First-principles data

Within PBE+D3(BJ), molybdenum rhenium sulfide (Mo3ReS8) (Pmm2) is found to have a formation energy from the elements of -0.87 eV per atom.
Within PET-OMat-S+D3(BJ) (machine-learned potential), ReSTe (F-43m) (+3% shear strain between [001] and [110]) is found to have a strain energy of 3.693 meV per atom and a τ of 1.874 GPa.